## clean W(110), one impact of a neutral 5 eV H atom, normal incidence, impact parameter 0.87 Å to a topmost W and 0.84 Å to a second W 2.1 Å below the top, T = 0 K
r2SCAN molecular dynamics results
remark: not checked against measurements; the error in the total energy is over a tenth of the energy lost; one trajectory, not a mean; leaves out the loss to the electrons, which may be larger
final translational energy E_f of scattered H: 4.82 eV
kinetic energy of reflected hydrogen normalised to its impact energy (E/E0): 96.4 %